Computed values

| Crystal | Space group | Case | Functional | Result |
|---|---|---|---|---|
| CdZn7Se2Te6 | Pmm2 | +1.6% biaxial strain in the (010) plane, other dimensions held | r2SCAN | static k value 11.1 |
| scandium orthotantalate | #36 | - | r2SCAN | mean atomic volume 12.6 Å³/atom |